Task: estimate the Boltzmann equation in r²SCAN, with Na's mass set to 108 result for Na2PtO2 [Immm] (temperature: 300, mass of: Na, mass: 108.0).
Answer: directionally averaged κ_L at room temperature from the r2SCAN phonon BTE with one element's mass altered 10.68 W m-1 K-1, largest eigenvalue of κ_lat (r2SCAN, phonon BTE, T = 300 K, one element's mass altered) 21.27 W m-1 K-1, minimum over directions of the lattice thermal conductivity κ_l at room temperature from r2SCAN Boltzmann transport with mass substitution on one element 4.75 W m-1 K-1, κ_lat anisotropy ratio (max/min) at room temperature from the r2SCAN phonon BTE with mass substitution on a single element 4.48, r2SCAN BTE isotope-pure κ_ph at room temperature, averaged over directions, with one element assigned a different mass 10.74 W m-1 K-1 and average frequency-normalised phonon broadening at room temperature from Boltzmann transport in r2SCAN with a modified mass for one element 1.74 %

Q: What does Boltzmann equation in r²SCAN, with Ge's mass set to 28.1 give for Cu2GeTe2Se [Cmc21] (temperature: 300, mass of: Ge, mass: 28.1) (remark: without scattering by electrons)?
A: The directionally averaged κ_L at room temperature from the r2SCAN phonon BTE with one element's mass altered is 4.79 W m-1 K-1, the largest eigenvalue of κ_lat (r2SCAN, phonon BTE, T = 300 K, one element's mass altered) is 5.35 W m-1 K-1, the minimum over directions of the lattice thermal conductivity κ_l at room temperature from r2SCAN Boltzmann transport with mass substitution on one element is 4.44 W m-1 K-1, the κ_lat anisotropy ratio (max/min) at room temperature from the r2SCAN phonon BTE with mass substitution on a single element is 1.20, the r2SCAN BTE isotope-pure κ_ph at room temperature, averaged over directions, with one element assigned a different mass is 4.87 W m-1 K-1 and the lattice thermal conductivity along the a axis at room temperature from the Boltzmann transport equation in r2SCAN with the atomic mass of one element changed is 5.35 W m-1 K-1.

Q: What does Boltzmann equation in r²SCAN+rVV10, with S's mass set to 127.6 give for chalcopyrite CuAlS2 (temperature: 300, mass of: S, mass: 127.6)?
A: The directionally averaged κ_L at room temperature from the r2SCAN phonon BTE with one element's mass altered is 9.82 W m-1 K-1, the largest eigenvalue of κ_lat (r2SCAN, phonon BTE, T = 300 K, one element's mass altered) is 9.87 W m-1 K-1, the minimum over directions of the lattice thermal conductivity κ_l at room temperature from r2SCAN Boltzmann transport with mass substitution on one element is 9.79 W m-1 K-1, the κ_lat anisotropy ratio (max/min) at room temperature from the r2SCAN phonon BTE with mass substitution on a single element is 1.01, the r2SCAN BTE isotope-pure κ_ph at room temperature, averaged over directions, with one element assigned a different mass is 9.90 W m-1 K-1 and the average frequency-normalised phonon broadening at room temperature from Boltzmann transport in r2SCAN with a modified mass for one element is 1.26 %.

Task: estimate the Boltzmann equation in r²SCAN, with Zn's mass set to 28.1 result for BeZnSi2P4 [I-4] (temperature: 300, grain: 20, mass of: Zn, mass: 28.1).
Answer: directionally averaged κ_L at room temperature from the r2SCAN phonon BTE with one element's mass altered 66.34 W m-1 K-1, largest eigenvalue of κ_lat (r2SCAN, phonon BTE, T = 300 K, one element's mass altered) 67.02 W m-1 K-1, minimum over directions of the lattice thermal conductivity κ_l at room temperature from r2SCAN Boltzmann transport with mass substitution on one element 66.00 W m-1 K-1, κ_lat anisotropy ratio (max/min) at room temperature from the r2SCAN phonon BTE with mass substitution on a single element 1.02, r2SCAN BTE isotope-pure κ_ph at room temperature, averaged over directions, with one element assigned a different mass 68.58 W m-1 K-1 and average frequency-normalised phonon broadening at room temperature from Boltzmann transport in r2SCAN with a modified mass for one element 0.34 %

Task: estimate the Boltzmann equation in r²SCAN+rVV10, with Be's mass set to 118.7 result for BeSnP2 [I-42d] (temperature: 300, grain: 20, mass of: Be, mass: 118.7).
Answer: directionally averaged κ_L at room temperature from the r2SCAN phonon BTE with one element's mass altered 50.07 W m-1 K-1, largest eigenvalue of κ_lat (r2SCAN, phonon BTE, T = 300 K, one element's mass altered) 50.73 W m-1 K-1, minimum over directions of the lattice thermal conductivity κ_l at room temperature from r2SCAN Boltzmann transport with mass substitution on one element 48.75 W m-1 K-1, κ_lat anisotropy ratio (max/min) at room temperature from the r2SCAN phonon BTE with mass substitution on a single element 1.04, r2SCAN BTE isotope-pure κ_ph at room temperature, averaged over directions, with one element assigned a different mass 58.51 W m-1 K-1 and average frequency-normalised phonon broadening at room temperature from Boltzmann transport in r2SCAN with a modified mass for one element 0.20 %

Q: What does Boltzmann equation in r²SCAN, with W's mass set to 28 give for Mg3WN4 [Pmn21] (temperature: 300, mass of: W, mass: 28.0)?
A: The directionally averaged κ_L at room temperature from the r2SCAN phonon BTE with one element's mass altered is 44.25 W m-1 K-1, the largest eigenvalue of κ_lat (r2SCAN, phonon BTE, T = 300 K, one element's mass altered) is 47.64 W m-1 K-1, the minimum over directions of the lattice thermal conductivity κ_l at room temperature from r2SCAN Boltzmann transport with mass substitution on one element is 40.13 W m-1 K-1, the κ_lat anisotropy ratio (max/min) at room temperature from the r2SCAN phonon BTE with mass substitution on a single element is 1.19, the r2SCAN BTE isotope-pure κ_ph at room temperature, averaged over directions, with one element assigned a different mass is 46.85 W m-1 K-1 and the average frequency-normalised phonon broadening at room temperature from Boltzmann transport in r2SCAN with a modified mass for one element is 0.62 %.

Q: What does Boltzmann equation in r²SCAN, with Li's mass set to 1 give for Li2HfN2 [P-3m1] (temperature: 300, mass of: Li, mass: 1.0)?
A: The directionally averaged κ_L at room temperature from the r2SCAN phonon BTE with one element's mass altered is 19.48 W m-1 K-1, the largest eigenvalue of κ_lat (r2SCAN, phonon BTE, T = 300 K, one element's mass altered) is 23.88 W m-1 K-1, the minimum over directions of the lattice thermal conductivity κ_l at room temperature from r2SCAN Boltzmann transport with mass substitution on one element is 10.67 W m-1 K-1, the κ_lat anisotropy ratio (max/min) at room temperature from the r2SCAN phonon BTE with mass substitution on a single element is 2.24, the r2SCAN BTE isotope-pure κ_ph at room temperature, averaged over directions, with one element assigned a different mass is 19.70 W m-1 K-1 and the average frequency-normalised phonon broadening at room temperature from Boltzmann transport in r2SCAN with a modified mass for one element is 2.10 %.

Task: estimate the Boltzmann equation in r²SCAN, with Cd's mass set to 65.4 result for CdAsP [I212121] (temperature: 300, mass of: Cd, mass: 65.4).
Answer: directionally averaged κ_L at room temperature from the r2SCAN phonon BTE with one element's mass altered 5.37 W m-1 K-1, largest eigenvalue of κ_lat (r2SCAN, phonon BTE, T = 300 K, one element's mass altered) 7.55 W m-1 K-1, minimum over directions of the lattice thermal conductivity κ_l at room temperature from r2SCAN Boltzmann transport with mass substitution on one element 3.90 W m-1 K-1, κ_lat anisotropy ratio (max/min) at room temperature from the r2SCAN phonon BTE with mass substitution on a single element 1.94, r2SCAN BTE isotope-pure κ_ph at room temperature, averaged over directions, with one element assigned a different mass 5.41 W m-1 K-1 and average frequency-normalised phonon broadening at room temperature from Boltzmann transport in r2SCAN with a modified mass for one element 1.52 %

Q: What does Boltzmann equation in r²SCAN, with O's mass set to 64 give for Ba2UO5 [C2/c] (temperature: 300, mass of: O, mass: 64.0)?
A: The directionally averaged κ_L at room temperature from the r2SCAN phonon BTE with one element's mass altered is 2.29 W m-1 K-1, the largest eigenvalue of κ_lat (r2SCAN, phonon BTE, T = 300 K, one element's mass altered) is 2.61 W m-1 K-1, the minimum over directions of the lattice thermal conductivity κ_l at room temperature from r2SCAN Boltzmann transport with mass substitution on one element is 2.03 W m-1 K-1, the κ_lat anisotropy ratio (max/min) at room temperature from the r2SCAN phonon BTE with mass substitution on a single element is 1.29, the r2SCAN BTE isotope-pure κ_ph at room temperature, averaged over directions, with one element assigned a different mass is 2.29 W m-1 K-1 and the average frequency-normalised phonon broadening at room temperature from Boltzmann transport in r2SCAN with a modified mass for one element is 2.10 %.

Task: estimate the Boltzmann equation in r²SCAN, with Hg's mass set to 107.9 result for Hg2Mo2O7 [P-1] (temperature: 300, mass of: Hg, mass: 107.9).
Answer: directionally averaged κ_L at room temperature from the r2SCAN phonon BTE with one element's mass altered 2.20 W m-1 K-1, largest eigenvalue of κ_lat (r2SCAN, phonon BTE, T = 300 K, one element's mass altered) 3.56 W m-1 K-1, minimum over directions of the lattice thermal conductivity κ_l at room temperature from r2SCAN Boltzmann transport with mass substitution on one element 1.13 W m-1 K-1, κ_lat anisotropy ratio (max/min) at room temperature from the r2SCAN phonon BTE with mass substitution on a single element 3.14, r2SCAN BTE isotope-pure κ_ph at room temperature, averaged over directions, with one element assigned a different mass 2.21 W m-1 K-1 and average frequency-normalised phonon broadening at room temperature from Boltzmann transport in r2SCAN with a modified mass for one element 3.05 %

Task: estimate the Boltzmann equation in r²SCAN, with Be's mass set to 111 result for BeCdGe2P4 [I-4] (temperature: 300, mass of: Be, mass: 111.0).
Answer: directionally averaged κ_L at room temperature from the r2SCAN phonon BTE with one element's mass altered 18.69 W m-1 K-1, largest eigenvalue of κ_lat (r2SCAN, phonon BTE, T = 300 K, one element's mass altered) 19.28 W m-1 K-1, minimum over directions of the lattice thermal conductivity κ_l at room temperature from r2SCAN Boltzmann transport with mass substitution on one element 17.53 W m-1 K-1, κ_lat anisotropy ratio (max/min) at room temperature from the r2SCAN phonon BTE with mass substitution on a single element 1.10, r2SCAN BTE isotope-pure κ_ph at room temperature, averaged over directions, with one element assigned a different mass 19.53 W m-1 K-1 and average frequency-normalised phonon broadening at room temperature from Boltzmann transport in r2SCAN with a modified mass for one element 0.50 %

Task: estimate the Boltzmann equation in r²SCAN, with Cd's mass set to 200.6 result for Cd2BeTe3 [Cmc21] (temperature: 300, mass of: Cd, mass: 200.6).
Answer: directionally averaged κ_L at room temperature from the r2SCAN phonon BTE with one element's mass altered 3.35 W m-1 K-1, largest eigenvalue of κ_lat (r2SCAN, phonon BTE, T = 300 K, one element's mass altered) 3.52 W m-1 K-1, minimum over directions of the lattice thermal conductivity κ_l at room temperature from r2SCAN Boltzmann transport with mass substitution on one element 3.21 W m-1 K-1, κ_lat anisotropy ratio (max/min) at room temperature from the r2SCAN phonon BTE with mass substitution on a single element 1.10, r2SCAN BTE isotope-pure κ_ph at room temperature, averaged over directions, with one element assigned a different mass 3.40 W m-1 K-1 and average frequency-normalised phonon broadening at room temperature from Boltzmann transport in r2SCAN with a modified mass for one element 1.22 %